When orthorhombic AlGa3NAs3 in No. 25 is calculated with r2SCAN, the volume is 19 Å³ per atom.